Simulation summary

[r2SCAN+rVV10] amorphous SiO2 bearing 4.1 OH groups per square nanometer, O atom (in a molecule with no bond to the surface; bonded to H and P) of intact adsorbed BuPO3H2, adsorbed at an areal density of 0.69/nm² (remark: one small patch, and a learned potential made the glass; the surface is metastable, as it has a lower form): r(O-H) = 0.96 Å, r(O-P) = 1.59 Å, height h above the top non-H atom of the adsorbate-free slab = 1.7 Å